{"formula": "anatase TiO2", "sg": "I41/amd", "case": "Al on Ti's site next to interstitial H, charge +1, spin 1/2, about Cs symmetry, nucleus: Ti with 6 O at 1.87 to 2.35 Å, 2.35 Å from the atom with the most spin", "xc": "HSE06", "remark": "a lower, rearranged state exists", "d-projected spin magnetization within the atom's PAW sphere [electrons]": -0.007}
{"formula": "near-interface Si vacancy in SiO2/Si0.75Ge0.25(001) with the Si0.75Ge0.25 strained to match Si", "case": "0.9 Å from interface 1 on the Si0.75Ge0.25 side, at a site with 2 O and 2 Si nearest neighbours", "xc": "HSE06", "remark": "one site in one model; one charge is only metastable; the defect moves or rebonds away from this site; includes a wider rearrangement of the stack; its rebonding leaves an atom further out short of a bond; this method missed its lab check", "thermodynamic charge-state transition energy (-1/-2) from the valence band top of Si0.75Ge0.25 [eV]": 1.06, "depth of the (-1/-2) level below the Si0.75Ge0.25 conduction band minimum [eV]": -0.15, "(-1/-2) charge transition level above the VBM of amorphous SiO2 [eV]": 4.81, "depth of the (-1/-2) defect level below the conduction band edge of amorphous SiO2 [eV]": 2.67}
{"formula": "rhombohedral molybdenum(IV) sulfide", "case": "Bi incorporated on the Mo sublattice (BiMo)", "xc": "DD-RSH-CAM", "remark": "a charge may not be stable; this method missed its lab check", "lowest value of q among the stable charge states [e]": -2}
{"formula": "alpha-gallium mononitride", "case": "Ca incorporated on the Ga sublattice (CaGa), charge +1, spin 1, about Cs symmetry, nucleus: Ga with 4 N at 1.92 to 1.96 Å, 1.96 Å from the atom with the most spin, mean of 4 alike", "xc": "DD-PBE0 on HSE06 geometries", "remark": "the isotropic part lacks core polarization", "Fermi contact term for ⁶⁹Ga [MHz]": -48.0, "Ga-69 dipolar hyperfine constant A_dip (A∥ = A_iso + 2A_dip) [MHz]": 1.21}
{"formula": "near-interface Ge dangling bond with two Si and one Ge back-bonds at SiO2 on strain-relaxed Si0.5Ge0.5(001)", "case": "0.5 Å into the Si0.5Ge0.5 from interface 2, total charge 0, reaction: Ge• + HCl → Ge-Cl + H", "xc": "HISS", "remark": "one path at one site in one model; the released atom ends up bonded, not free; not checked against measurements", "IS energy referenced to the separated reactants, neutral dangling bond and gas-phase HCl [eV]": 0.75, "energy of the final state with respect to the neutral dangling bond plus free HCl [eV]": 0.13}
{"formula": "product complex of the gas-phase ligand exchange Rh(hfac)(CO)2 + SiH2Cl2 → RhCl(CO)2 + SiH2ClOC(CF3)(CHC(CF3)(O))", "case": "singlet; hfac: hexafluoroacetylacetonate", "xc": "r2SCAN-D4//ωB97X-D3(BJ)", "remark": "not checked against measurements", "enthalpy relative to the separated reactants at 298 K [kJ/mol]": 11.3}
{"formula": "indium gallium zinc oxide", "sg": "P2/m", "case": "N–vacancy complex (NO–VIn), Ga and Zn ordered in rows, charge +1, C1 symmetry, local vibrational mode: the 2nd highest of 3 found about its light atoms, an asymmetric O-N-O stretch", "xc": "RPBE at r2SCAN's lattice", "remark": "its lab check passed, but had no case like this; the defect has a further local mode, which wasn't calculated", "harm. freq. [cm⁻¹]": 786}
{"formula": "amorphous gallium-zinc oxide (1:5 Ga:Zn)", "case": "Zn atom (bonded to 4 O; 3.79 Å from the defect) at interstitial H (charge -1; as H on metal; nearest metals Zn at 1.6 Å, Ga at 2.6 Å, Zn at 2.7 Å, Zn at 3.0 Å and Ga at 3.0 Å)", "xc": "r2SCAN", "remark": "such values missed their lab check; a learned potential made the glass; usually not the lowest form at this charge; includes a lasting rearrangement of the glass", "⁶⁷Zn NMR quadrupolar coupling parameter C_Q [MHz]": 10.7, "asymmetry ηQ of the quadrupole coupling tensor": 0.61}
{"formula": "gas-phase reaction of InCl3 with (CH3)3CNH2 to form In((CH3)3CNH)Cl2 by proton transfer and HCl elimination", "xc": "ωB97X-D3(BJ)", "298 K reaction entropy at 1 bar [J/(mol K)]": -14.0, "ZPE contribution to the enthalpy of reaction [kJ/mol]": -13.2}
{"formula": "m-hafnium dioxide", "case": "vacancy–vacancy complex (VO–VO), 4-fold Hf-coordinated O site (mean distance 2.20 Å) and 3-fold Hf-coordinated O site (mean distance 2.08 Å), total magnetic moment 0 μB for q = +2 and 1 μB for q = +1, metastable configuration for q = +2", "xc": "r2SCAN", "remark": "the pair isn't bound at some charges", "ΔQ in the one-dimensional configuration coordinate diagram (+2/+1) [amu^½ Å]": 2.94, "max. atomic displacement, +2/+1 [Å]": 0.12}
{"formula": "monoclinic zirconium oxide", "case": "La–Ta complex (LaZr–TaZr), charge +1, spin 1/2, about C1 symmetry, nucleus: Zr with 7 O at 2.01 to 2.38 Å, 2.22 Å from the atom with the most spin", "xc": "HSE06", "remark": "hardly checked against measurements for such a metal; a lower, rearranged state exists; the isotropic part lacks core polarization", "⁹¹Zr anisotropic hyperfine coupling constant b (A∥ = a + 2b) [MHz]": -2.13}
{"formula": "sphalerite zinc monoselenide", "case": "O interstitial (O_i)", "xc": "r2SCAN", "dNN(O–Se) at q = +1 [Å]": 1.77}